DFT results

r2SCAN shifted to the HSE06 gap run on orthorhombic O5Sm2Ti finished: refractive index at long wavelengths = 1.98, electronic permittivity = 3.94, refractive index at 589 nm = 2.02, birefringence at long wavelengths = 0.019, birefringence at 589 nm = 0.019, Abbe number = 37
r2SCAN shifted to the HSE06 gap run on CaCsInO3 in Cmcm finished: refractive index at long wavelengths = 1.86, electronic permittivity = 3.45, refractive index at 589 nm = 1.89, birefringence at long wavelengths = 0.018, birefringence at 589 nm = 0.018, Abbe number = 33
r2SCAN+U+rVV10 shifted to the HSE06 gap run on Cl6ISe6W in P-1 finished: refractive index at long wavelengths = 2.67, electronic permittivity = 7.14, refractive index at 589 nm = 2.86, birefringence at long wavelengths = 0.357, birefringence at 589 nm = 0.855, onset of direct absorption at 1 per μm = 1.29 eV
r2SCAN+rVV10 shifted to the HSE06 gap run on C9H14O2 in P21 finished: refractive index at long wavelengths = 1.60, electronic permittivity = 2.57, refractive index at 589 nm = 1.62, birefringence at long wavelengths = 0.065, birefringence at 589 nm = 0.070, Abbe number = 64
r2SCAN+rVV10 shifted to the HSE06 gap run on chalcostibite-type CuSbSe2 finished: refractive index at long wavelengths = 3.76, electronic permittivity = 14.2, refractive index at 589 nm = 5.22, birefringence at long wavelengths = 0.324, birefringence at 589 nm = 0.850, onset of direct absorption at 1 per μm = 1.33 eV
r2SCAN+rVV10 shifted to the HSE06 gap run on Cl4RbTl3 in Cmmm finished: refractive index at long wavelengths = 1.95, electronic permittivity = 3.79, refractive index at 589 nm = 2.01, birefringence at long wavelengths = 0.002, birefringence at 589 nm = 0.002, Abbe number = 18
r2SCAN+rVV10 shifted to the HSE06 gap run on C14H14Cl2Sn in C2/c finished: refractive index at long wavelengths = 1.87, electronic permittivity = 3.49, refractive index at 589 nm = 1.94, birefringence at long wavelengths = 0.165, birefringence at 589 nm = 0.226, Abbe number = 16
r2SCAN+U shifted to the HSE06 gap run on Ba2YMoO6 in I4/mmm finished: refractive index at long wavelengths = 2.18, electronic permittivity = 4.75, refractive index at 589 nm = 2.27, birefringence at long wavelengths = 0.065, birefringence at 589 nm = 0.066, onset of direct absorption at 1 per μm = 2.86 eV
r2SCAN+rVV10 shifted to the HSE06 gap run on Sr3BiN in P63/mmc finished: refractive index at long wavelengths = 3.02, electronic permittivity = 9.15, refractive index at 589 nm = 3.62, birefringence at long wavelengths = 0.199, birefringence at 589 nm = 0.261, onset of direct absorption at 1 per μm = 1.11 eV
r2SCAN shifted to the HSE06 gap run on Na5O6Pu in C2/m finished: refractive index at long wavelengths = 1.94, electronic permittivity = 3.77, refractive index at 589 nm = 2.03, birefringence at long wavelengths = 0.009, birefringence at 589 nm = 0.013, Abbe number = 13
r2SCAN shifted to the HSE06 gap run on SmP5O14 in P21/c finished: refractive index at long wavelengths = 1.61, electronic permittivity = 2.59, refractive index at 589 nm = 1.62, birefringence at long wavelengths = 0.022, birefringence at 589 nm = 0.023, Abbe number = 80
r2SCAN shifted to the HSE06 gap run on OsSbSe in P21/c finished: refractive index at long wavelengths = 3.85, electronic permittivity = 14.8, refractive index at 589 nm = 5.07, birefringence at long wavelengths = 0.199, birefringence at 589 nm = 0.937, onset of direct absorption at 1 per μm = 1.93 eV
r2SCAN+rVV10 shifted to the HSE06 gap run on K5PaSe5 in C2/m finished: refractive index at long wavelengths = 2.07, electronic permittivity = 4.29, refractive index at 589 nm = 2.26, birefringence at long wavelengths = 0.031, birefringence at 589 nm = 0.133, onset of direct absorption at 1 per μm = 2.69 eV
r2SCAN shifted to the HSE06 gap with spin–orbit coupling run on HfK2PbTe4 in P2/m finished: refractive index at long wavelengths = 3.09, electronic permittivity = 9.52, refractive index at 589 nm = 4.10, birefringence at long wavelengths = 0.661, birefringence at 589 nm = 2.394, onset of direct absorption at 1 per μm = 1.09 eV
r2SCAN+rVV10 shifted to the HSE06 gap run on AlGaP2S8 in P222 finished: refractive index at long wavelengths = 2.09, electronic permittivity = 4.37, refractive index at 589 nm = 2.16, birefringence at long wavelengths = 0.128, birefringence at 589 nm = 0.139, Abbe number = 23
r2SCAN+rVV10 shifted to the HSE06 gap run on LiPbPuBr6 in P-31c finished: refractive index at long wavelengths = 1.90, electronic permittivity = 3.60, refractive index at 589 nm = 1.94, birefringence at long wavelengths = 0.021, birefringence at 589 nm = 0.022, Abbe number = 31
r2SCAN+rVV10 shifted to the HSE06 gap run on Br2Ca3Ge in Immm finished: refractive index at long wavelengths = 2.80, electronic permittivity = 7.82, refractive index at 589 nm = 3.05, birefringence at long wavelengths = 0.336, birefringence at 589 nm = 0.647, onset of direct absorption at 1 per μm = 0.79 eV
r2SCAN shifted to the HSE06 gap run on HO5STl in P1 finished: refractive index at long wavelengths = 1.79, electronic permittivity = 3.20, refractive index at 589 nm = 1.83, birefringence at long wavelengths = 0.045, birefringence at 589 nm = 0.049, Abbe number = 25
r2SCAN shifted to the HSE06 gap run on CaHgSiO4·H2O in Cc finished: refractive index at long wavelengths = 1.77, electronic permittivity = 3.14, refractive index at 589 nm = 1.80, birefringence at long wavelengths = 0.090, birefringence at 589 nm = 0.102, Abbe number = 35
r2SCAN shifted to the HSE06 gap run on YCoB2 in Pnma finished: refractive index at long wavelengths = 4.90, electronic permittivity = 24.0, refractive index at 589 nm = 4.82, birefringence at long wavelengths = 0.285, birefringence at 589 nm = 0.697, onset of direct absorption at 1 per μm = 0.95 eV
r2SCAN+rVV10 shifted to the HSE06 gap run on Ag3CsSm2Te5 in Cmcm finished: refractive index at long wavelengths = 2.91, electronic permittivity = 8.49, refractive index at 589 nm = 3.67, birefringence at long wavelengths = 0.175, birefringence at 589 nm = 0.201, onset of direct absorption at 1 per μm = 2.04 eV
r2SCAN+rVV10 shifted to the HSE06 gap run on FRb3Se in Pm-3m finished: refractive index at long wavelengths = 1.84, electronic permittivity = 3.38, refractive index at 589 nm = 1.92, Abbe number = 12, onset of direct absorption at 1 per μm = 3.05 eV, calculated onset above band gap = 0.02 eV
r2SCAN+rVV10 shifted to the HSE06 gap run on β-I2Pt finished: refractive index at long wavelengths = 2.97, electronic permittivity = 8.82, refractive index at 589 nm = 3.98, birefringence at long wavelengths = 0.232, birefringence at 589 nm = 1.080, onset of direct absorption at 1 per μm = 2.06 eV
r2SCAN+rVV10 shifted to the HSE06 gap run on C16H13N3O5 in P21 finished: refractive index at long wavelengths = 1.83, electronic permittivity = 3.35, refractive index at 589 nm = 1.91, birefringence at long wavelengths = 0.304, birefringence at 589 nm = 0.355, Abbe number = 12
r2SCAN shifted to the HSE06 gap with spin–orbit coupling run on K2U2O7 in P21/c finished: refractive index at long wavelengths = 1.91, electronic permittivity = 3.65, refractive index at 589 nm = 1.97, birefringence at long wavelengths = 0.065, birefringence at 589 nm = 0.050, Abbe number = 21
r2SCAN shifted to the HSE06 gap run on monoclinic CsH2O4P in P21/m finished: refractive index at long wavelengths = 1.54, electronic permittivity = 2.37, refractive index at 589 nm = 1.55, birefringence at long wavelengths = 0.026, birefringence at 589 nm = 0.026, Abbe number = 81 [observed: refractive index = 1.508 (at 589 nm, least principal value, optical microscopy)]
r2SCAN+U shifted to the HSE06 gap run on Co3F8Zn in C222 finished: refractive index at long wavelengths = 1.49, electronic permittivity = 2.23, refractive index at 589 nm = 1.51, birefringence at long wavelengths = 0.037, birefringence at 589 nm = 0.038, Abbe number = 65
r2SCAN+rVV10 shifted to the HSE06 gap run on C18H18BNO in P-1 finished: refractive index at long wavelengths = 1.81, electronic permittivity = 3.27, refractive index at 589 nm = 1.86, birefringence at long wavelengths = 0.231, birefringence at 589 nm = 0.259, Abbe number = 22
r2SCAN+U shifted to the HSE06 gap run on AgCrCuF6 in C2/c finished: refractive index at long wavelengths = 1.60, electronic permittivity = 2.57, refractive index at 589 nm = 1.64, birefringence at long wavelengths = 0.081, birefringence at 589 nm = 0.110, Abbe number = 17
r2SCAN shifted to the HSE06 gap run on Ag2BaF6Pd in C2/m finished: refractive index at long wavelengths = 1.68, electronic permittivity = 2.83, refractive index at 589 nm = 1.70, birefringence at long wavelengths = 0.083, birefringence at 589 nm = 0.090, Abbe number = 40
r2SCAN+U shifted to the HSE06 gap run on FFeO in Pmc21 finished: refractive index at long wavelengths = 1.99, electronic permittivity = 3.95, refractive index at 589 nm = 2.07, birefringence at long wavelengths = 0.100, birefringence at 589 nm = 0.115, Abbe number = 15
r2SCAN shifted to the HSE06 gap run on K2Pd3S6U in Fmmm finished: refractive index at long wavelengths = 2.55, electronic permittivity = 6.52, refractive index at 589 nm = 2.47, birefringence at long wavelengths = 0.287, birefringence at 589 nm = 0.079, onset of direct absorption at 1 per μm = 1.76 eV